| Compound | Theory | Mean lattice thermal conductivity at 300 K [W/(m K)] | Lattice thermal conductivity across the c axis at 300 K [W/(m K)] | Lattice thermal conductivity along the c axis at 300 K [W/(m K)] | Mean lattice thermal conductivity at 300 K with a single isotope of each element [W/(m K)] |
|---|---|---|---|---|---|
| wurtzite BeSe | PET-OMAD-S (machine-learned potential) | 91.67 | 92.42 | 90.16 | 207.2 |